* tetragonal NaCuBi2O2S2 (space group P-4m2): MACE-MPA-0+D3(BJ) (machine-learned potential) lowest optical phonon at the zone centre (negative if imaginary) 32.88 cm⁻¹
* tetragonal PdTl2F5 (space group P4/mmm): SevenNet-l3i5 (machine-learned potential) lowest optical phonon at the zone centre (negative if imaginary) -47.14 cm⁻¹
* cubic TiFeSi2 (space group Fm-3m): PET-OMat-S (machine-learned potential) lowest optical phonon at the zone centre (negative if imaginary) 73.25 cm⁻¹
* Ca2AgPt3 (space group R-3m): MACE-MPA-0 (machine-learned potential) lowest optical phonon at the zone centre (negative if imaginary) 62.02 cm⁻¹
* tetragonal RuTi3Al4 (space group P4/mmm): DFT (PBEsol) lowest optical phonon at the zone centre (negative if imaginary) 103.1 cm⁻¹
* rhombohedral ErAlB2O6 (space group R-3): SevenNet-0 (machine-learned potential) lowest optical phonon at the zone centre (negative if imaginary) 135.1 cm⁻¹
* tetragonal UAsTe (space group P4/nmm), biaxially strained by +4.5% in the (001) plane: MACE-MPA-0 (machine-learned potential) lowest optical phonon at the zone centre (negative if imaginary) 53.07 cm⁻¹
* hexagonal TiZnGa (space group P6_3/mmc): DFT-LDA lowest optical phonon at the zone centre (negative if imaginary) 23.07 cm⁻¹
* trigonal Hf2Au4Cd3 (space group P-3m1): PET-MAD-S 1.6 (machine-learned potential) lowest optical phonon at the zone centre (negative if imaginary) 41.38 cm⁻¹
* tetragonal Rb2SnCl4I2 (space group I4/mmm): DFT (PBEsol) lowest optical phonon at the zone centre (negative if imaginary) -33.87 cm⁻¹, reflectance at 589 nm 13.60 %, refractive index at 589 nm 2.148, extinction coefficient at 589 nm 0.187, refractive index at 193 nm 2.041, extinction coefficient at 193 nm 1.074
* trigonal Y2Pd6In (space group P-3m1): SevenNet-0 (machine-learned potential) lowest optical phonon at the zone centre (negative if imaginary) 51.21 cm⁻¹
* triclinic C4H5BrN2O (space group P-1), at 2 GPa: rVV10 lowest optical phonon at the zone centre (negative if imaginary) 44.91 cm⁻¹
* hexagonal PuIr3B2 (space group P6/mmm), biaxially strained by +2.4% in the (0001) plane: DFT (PBEsol) lowest optical phonon at the zone centre (negative if imaginary) 81.60 cm⁻¹
* monoclinic C2H8IN (space group C2/m), at 4.5 GPa: r2SCAN+D3(BJ) lowest optical phonon at the zone centre (negative if imaginary) 25.24 cm⁻¹
* tetragonal Ni4BPb (space group P4/mmm): PET-OMat-S (machine-learned potential) lowest optical phonon at the zone centre (negative if imaginary) 81.08 cm⁻¹
* monoclinic Ta5Au (space group C2/m): PET-OMAD-S (machine-learned potential) lowest optical phonon at the zone centre (negative if imaginary) 83.43 cm⁻¹